Calculated properties

Within Stillinger-Weber (force field), Cd4SeTe3 (No. 115) is found to have a volume of 32.3 Å³ per atom. SrCaTiFeO6 (No. 216) was studied in GGA-PBE, where its volume equals 11.3 Å³ per atom.